Ca₅Rh₂Au₂ [No. 64]; DFT (r2SCAN); PDOS(E_F) of calcium 3d orbitals per eV per atom of Ca 0.26; PDOS(E_F) of rhodium 4d orbitals per eV per atom of Rh 0.55; PDOS(E_F) of gold 5d orbitals per eV per atom of Au 0.012
Ta₃V₃C [No. 227]; DFT (r2SCAN); PDOS(E_F) of tantalum 5d orbitals per eV per atom of Ta 0.60; PDOS(E_F) of vanadium 3d orbitals per eV per atom of V 1.09; PDOS(E_F) of carbon 2p orbitals per eV per atom of C 0.18
BaAu₆Ga₂Ge₂ [No. 2]; DFT (r2SCAN); PDOS(E_F) of barium 5d orbitals per eV per atom of Ba 0.48; PDOS(E_F) of gold 5d orbitals per eV per atom of Au 0.078; PDOS(E_F) of gallium 4s orbitals per eV per atom of Ga 0.078; PDOS(E_F) of gallium 4p orbitals per eV per atom of Ga 0.30; PDOS(E_F) of germanium 4s orbitals per eV per atom of Ge 0.078; PDOS(E_F) of germanium 4p orbitals per eV per atom of Ge 0.40
Ce₂PuO₄Te [No. 123]; r²SCAN+U; PDOS(E_F) of tellurium 5p orbitals per eV per atom of Te 0.035
Mg5MnAg6 [Immm]; DFT (r2SCAN); PDOS(E_F) of manganese 3d orbitals per eV per atom of Mn 0.46; PDOS(E_F) of silver 4d orbitals per eV per atom of Ag 0.027
Cu4Au2Al [I4/mmm]; DFT (r2SCAN); PDOS(E_F) of copper 3d orbitals per eV per atom of Cu 0.11; PDOS(E_F) of gold 5d orbitals per eV per atom of Au 0.10; PDOS(E_F) of aluminum 3p orbitals per eV per atom of Al 0.54
Y₂PdAl [No. 123]; DFT (r2SCAN); PDOS(E_F) of yttrium 4d orbitals per eV per atom of Y 0.55; PDOS(E_F) of palladium 4d orbitals per eV per atom of Pd 0.20; PDOS(E_F) of aluminum 3p orbitals per eV per atom of Al 0.41
Ca2Ru7B8 [P42/m]; DFT (r2SCAN); PDOS(E_F) of calcium 3d orbitals per eV per atom of Ca 0.13; PDOS(E_F) of ruthenium 4d orbitals per eV per atom of Ru 0.49; PDOS(E_F) of boron 2p orbitals per eV per atom of B 0.093